DFT results

monoclinic Na3SiSe4 [P2_1/c], P_Se defect, 4e (0.48, 0.15, 0.22) | r2SCAN+rVV10 with HSE06 band edges | 300 K emission peak width (FWHM) for capture of a VBM hole by the -1 charge state: 0.41 eV
tetragonal Ni5GaSe2 [I4/mmm] | r2SCAN+rVV10 | formation energy from the elements: -0.4 eV/atom
Li4PbO4 [Cmcm], (111) surface, ending in O over 3 Li | r2SCAN | theoretical energy gap at the surface: 1.70 eV
C-type Y2O3, Ge_Y-Si_Y associate | PBE0 | E(+3/+2) - E_VBM: 0.94 eV | E(+2/0) - E_VBM: 3.69 eV | E(0/-2) - E_VBM: 5.32 eV